* amorphous In-Zn-O with In:Zn = 1:3, O atom (bonded to 2 In and 2 Zn; 3.35 Å from the defect) at interstitial H (charge -1; as a hydroxyl; nearest metals Zn at 2.4 Å, In at 2.5 Å, Zn at 2.6 Å, In at 2.6 Å and Zn at 2.8 Å): LAK on r²SCAN geometries (remark: such values missed their lab check; a learned potential made the glass; metals trap two of the electrons, and in HSE06 such forms are almost never as stable as charge +1; includes a lasting rearrangement of the glass) quadrupole coupling C_Q of ¹⁷O 1.68 MHz
* amorphous In-Ga-O with In:Ga = 1:5, O atom (bonded to 3 Ga at 1.84 to 1.98 Å) (the 3rd highest in coupling of 4 such), no defects, quench #1: HSE06 on r²SCAN geometries (remark: such values missed their lab check; a learned potential made the glass) quadrupole coupling C_Q of ¹⁷O 5.95 MHz
* a-In–Ga–Zn–O with cation ratio In:Ga:Zn = 2:1:2, O atom (bonded to 2 In, 1 Ga and 1 Zn; 2.99 Å from the defect) at an O vacancy holding one H (charge +1; as H on metal; the missing O was bonded to 3 In and 1 Ga; nearest metals Ga at 1.8 Å, In at 2.4 Å, In at 2.5 Å, In at 2.5 Å and Ga at 3.6 Å): LAK on r²SCAN geometries (remark: such values missed their lab check; a learned potential made the glass) quadrupole coupling C_Q of ¹⁷O -3.35 MHz
* a-In–Ga–Zn–O with cation ratio In:Ga:Zn = 4:2:3, O atom (bonded to 2 In and 1 Ga; 2.50 Å from the defect) at interstitial H (charge +1; as a hydroxyl; nearest metals Zn at 2.5 Å, In at 2.6 Å, Ga at 2.6 Å, In at 3.3 Å and Ga at 3.4 Å): r2SCAN meta-GGA (remark: such values missed their lab check; a learned potential made the glass; includes a lasting rearrangement of the glass) quadrupole coupling C_Q of ¹⁷O 4.87 MHz, field-gradient asymmetry η 0.88
* low-density amorphous structure of InGaZnO4 at 4.75 grams per cubic centimetre, O atom (bonded to 2 In, 1 Ga and 1 Zn; 2.69 Å from the defect) at an O vacancy holding two H (charge +2; as one H on metal and a hydroxyl; the missing O was bonded to 2 In, 1 Ga and 1 Zn; nearest metals Ga at 1.9 Å, In at 2.2 Å, In at 2.6 Å, Zn at 2.6 Å and Zn at 3.5 Å): r2SCAN meta-GGA (remark: such values missed their lab check; a learned potential made the glass; the sign means little, as η is near 1) quadrupole coupling C_Q of ¹⁷O -3.23 MHz, field-gradient asymmetry η 0.93
* amorphous In-Ga-Zn oxide (In:Ga:Zn = 3:2:1), O atom (bonded to 2 In and 1 Ga at 1.90 to 2.13 Å), defect-free, quenched sample 1: r²SCAN with semicore states (remark: such values missed their lab check; a learned potential made the glass) quadrupole coupling C_Q of ¹⁷O 4.57 MHz
* amorphous In-Ga-Zn oxide (In:Ga:Zn = 5:1:3), O atom (bonded to 2 In and 2 Zn at 1.93 to 2.26 Å), defect-free, quenched sample 4: HSE06 on r²SCAN geometries (remark: such values missed their lab check; a learned potential made the glass) quadrupole coupling C_Q of ¹⁷O -1.99 MHz
* amorphous Ga-Zn oxide (Ga:Zn = 5:1), O atom (bonded to 2 Ga and 1 Zn at 1.77 to 1.88 Å), defect-free, quenched sample 2: HSE06 on r²SCAN geometries (remark: such values missed their lab check; a learned potential made the glass) quadrupole coupling C_Q of ¹⁷O 5.33 MHz
* a-In–Ga–Zn–O with cation ratio In:Ga:Zn = 2:1:1, O atom (bonded to 1 In, 1 Ga and 1 Zn; 2.98 Å from the defect) at an O vacancy holding one H (charge -1; as H on metal; the missing O was bonded to 2 In and 2 Zn; nearest metals Zn at 1.5 Å, In at 2.1 Å, In at 2.2 Å, Zn at 2.4 Å and In at 3.4 Å): LAK on r²SCAN geometries (remark: such values missed their lab check; a learned potential made the glass; it may ionize in a larger cell; metals trap two of the electrons, and in HSE06 such forms are almost never as stable as charge +1) quadrupole coupling C_Q of ¹⁷O 4.95 MHz
* amorphous Ga-Zn-O with Ga:Zn = 1:1, O atom (bonded to 1 Ga and 3 Zn; 3.20 Å from the defect) at an O vacancy holding two H (charge 0; as two H on metals; the missing O was bonded to 2 Ga and 2 Zn; nearest metals Ga at 1.9 Å, Zn at 2.3 Å, Zn at 2.7 Å, Zn at 3.0 Å and Ga at 3.0 Å): LAK on r²SCAN geometries (remark: such values missed their lab check; a learned potential made the glass) quadrupole coupling C_Q of ¹⁷O 1.84 MHz
* a-In–Ga–Zn–O with cation ratio In:Ga:Zn = 1:3:6, O atom (bonded to 1 Ga and 3 Zn at 1.86 to 2.09 Å), no defects, quench #1: HSE06 on r²SCAN geometries (remark: such values missed their lab check; a learned potential made the glass) quadrupole coupling C_Q of ¹⁷O -2.39 MHz
* a-In–Ga–Zn–O with cation ratio In:Ga:Zn = 2:3:1, O atom (bonded to 1 In, 1 Ga and 2 Zn; to 1 In, 1 Ga and 1 Zn without the defect; 2.86 Å from the defect) at interstitial H (charge -1; as a hydroxyl; nearest metals Zn at 2.4 Å, In at 2.5 Å, In at 2.5 Å, In at 2.6 Å and In at 2.9 Å): LAK on r²SCAN geometries (remark: such values missed their lab check; a learned potential made the glass; metals trap two of the electrons, and in HSE06 such forms are almost never as stable as charge +1; includes a lasting rearrangement of the glass) quadrupole coupling C_Q of ¹⁷O -3.40 MHz
* amorphous In-Ga-O with In:Ga = 1:1, O atom (bonded to 1 In and 2 Ga; 3.15 Å from the defect) at an O vacancy holding one H (charge +1; as H on metal; the missing O was bonded to 1 In and 2 Ga; nearest metals Ga at 1.7 Å, In at 2.2 Å, Ga at 2.8 Å, In at 3.4 Å and Ga at 3.6 Å): r2SCAN meta-GGA (remark: such values missed their lab check; a learned potential made the glass; includes a lasting rearrangement of the glass) quadrupole coupling C_Q of ¹⁷O 4.19 MHz, field-gradient asymmetry η 0.80
* amorphous In-Ga-Zn oxide (In:Ga:Zn = 1:2:1), O atom (bonded to 3 Ga; 2.72 Å from the defect) at interstitial H (charge -1; as a hydroxyl; nearest metals Ga at 2.3 Å, Zn at 2.3 Å, In at 2.6 Å, Ga at 2.8 Å and Ga at 3.0 Å): HSE06 on r²SCAN geometries (remark: such values missed their lab check; a learned potential made the glass; it may ionize in a larger cell; metals trap two of the electrons, and in HSE06 such forms are almost never as stable as charge +1) quadrupole coupling C_Q of ¹⁷O 6.13 MHz
* amorphous In-Zn-O with In:Zn = 1:5, O atom (bonded to 1 In and 3 Zn; 1.83 Å from the defect) at interstitial H (charge -1; as a hydroxyl; nearest metals Zn at 2.3 Å, Zn at 2.4 Å, Zn at 2.4 Å, Zn at 2.5 Å and In at 2.8 Å): LAK on r²SCAN geometries (remark: such values missed their lab check; a learned potential made the glass; it may ionize in a larger cell; metals trap two of the electrons, and in HSE06 such forms are almost never as stable as charge +1) quadrupole coupling C_Q of ¹⁷O 1.82 MHz
* amorphous Ga-Zn-O with Ga:Zn = 2:1, O atom (bonded to 2 Ga and 1 Zn at 1.81 to 1.94 Å), no defects, quench #2: r2SCAN meta-GGA (remark: such values missed their lab check; a learned potential made the glass) quadrupole coupling C_Q of ¹⁷O 5.22 MHz, field-gradient asymmetry η 0.38
* a-In–Ga–Zn–O with cation ratio In:Ga:Zn = 4:1:1, O atom (bonded to 2 In and 1 Ga; 3.85 Å from the defect) at interstitial H (charge +1; as a hydroxyl; nearest metals In at 2.4 Å, In at 2.8 Å, In at 2.8 Å, In at 2.9 Å and Ga at 3.0 Å): r2SCAN meta-GGA (remark: such values missed their lab check; a learned potential made the glass) quadrupole coupling C_Q of ¹⁷O 5.93 MHz, field-gradient asymmetry η 0.21
* amorphous In-Ga-Zn oxide (In:Ga:Zn = 1:1:4), O atom (bonded to 1 In, 2 Ga and 1 Zn; 2.97 Å from the defect) at an O vacancy (charge +2; the missing O was bonded to 1 In and 3 Zn; nearest metals In at 1.6 Å, Zn at 2.5 Å, Zn at 2.5 Å, Zn at 2.7 Å and Ga at 3.0 Å): r2SCAN meta-GGA (remark: such values missed their lab check; a learned potential made the glass; the sign means little, as η is near 1) quadrupole coupling C_Q of ¹⁷O -2.28 MHz, field-gradient asymmetry η 0.97
* amorphous In-Zn oxide (In:Zn = 1:2), O atom (bonded to 2 In and 3 Zn at 2.07 to 2.60 Å), defect-free, quenched sample 1: LAK on r²SCAN geometries (remark: such values missed their lab check; a learned potential made the glass) quadrupole coupling C_Q of ¹⁷O -2.54 MHz
* a-In–Ga–Zn–O with cation ratio In:Ga:Zn = 3:1:1, O atom (bonded to 1 In and 2 Ga; 2.18 Å from the defect) at interstitial H (charge +1; as a hydroxyl; nearest metals In at 2.4 Å, In at 2.5 Å, In at 2.6 Å, Ga at 3.1 Å and In at 3.1 Å): LAK on r²SCAN geometries (remark: such values missed their lab check; a learned potential made the glass) quadrupole coupling C_Q of ¹⁷O 3.57 MHz
* a-In–Ga–Zn–O with cation ratio In:Ga:Zn = 2:2:1, O atom (bonded to 1 In, 1 Ga and 1 Zn at 1.85 to 2.01 Å), no defects, quench #7: LAK on r²SCAN geometries (remark: such values missed their lab check; a learned potential made the glass) quadrupole coupling C_Q of ¹⁷O 4.54 MHz
* amorphous In-Ga-Zn oxide (In:Ga:Zn = 1:3:2), O atom (bonded to 2 In, 1 Ga and 1 Zn; 3.69 Å from the defect) at interstitial H (charge -1; as a hydroxyl; nearest metals Zn at 2.6 Å, Ga at 2.6 Å, Ga at 2.7 Å, In at 3.3 Å and In at 3.3 Å): r2SCAN meta-GGA (remark: such values missed their lab check; a learned potential made the glass; metals trap two of the electrons, and in HSE06 such forms are almost never as stable as charge +1) quadrupole coupling C_Q of ¹⁷O 3.30 MHz, field-gradient asymmetry η 0.49
* a-In–Ga–Zn–O with cation ratio In:Ga:Zn = 3:1:2, O atom (bonded to 3 In and 1 Zn; 2.43 Å from the defect) at interstitial H (charge +1; as a hydroxyl; nearest metals In at 2.6 Å, In at 2.7 Å, In at 2.8 Å, Ga at 2.8 Å and In at 2.9 Å): HSE06 on r²SCAN geometries (remark: such values missed their lab check; a learned potential made the glass) quadrupole coupling C_Q of ¹⁷O -2.83 MHz
* a-In–Ga–Zn–O with cation ratio In:Ga:Zn = 5:1:6, O atom (neighbours In at 2.09 Å (which has 4 O), In at 2.31 Å (4 O), In at 2.31 Å (6 O), In at 2.43 Å (6 O); 2.53 Å from the defect) at an O vacancy holding one H (charge +1; as H on metal; the missing O was bonded to 2 In and 2 Zn; nearest metals Zn at 1.9 Å, In at 2.0 Å, In at 2.2 Å, Zn at 2.4 Å and Zn at 3.0 Å): LAK on r²SCAN geometries (remark: such values missed their lab check; a learned potential made the glass; the sign means little, as η is near 1) quadrupole coupling C_Q of ¹⁷O 2.18 MHz, field-gradient asymmetry η 0.91
* a-In–Ga–Zn–O with cation ratio In:Ga:Zn = 1:4:1, O atom (bonded to 1 In and 2 Ga; 3.56 Å from the defect) at interstitial H (charge -1; as H on metal; nearest metals Ga at 1.6 Å, Ga at 2.9 Å, Ga at 3.1 Å, In at 3.2 Å and In at 3.2 Å): r2SCAN meta-GGA (remark: such values missed their lab check; a learned potential made the glass; usually not the lowest form at this charge; includes a lasting rearrangement of the glass) quadrupole coupling C_Q of ¹⁷O 4.42 MHz, field-gradient asymmetry η 0.56
* amorphous In-Ga-O with In:Ga = 2:1, O atom (bonded to 2 In and 1 Ga; 2.83 Å from the defect) (the lower in coupling of 2 such) at an O vacancy (charge 0; the missing O was bonded to 3 In and 1 Ga; nearest metals In at 1.7 Å, In at 2.0 Å, Ga at 2.2 Å, In at 2.7 Å and Ga at 3.3 Å): r2SCAN meta-GGA (remark: such values missed their lab check; a learned potential made the glass; includes a lasting rearrangement of the glass) quadrupole coupling C_Q of ¹⁷O 4.53 MHz, field-gradient asymmetry η 0.67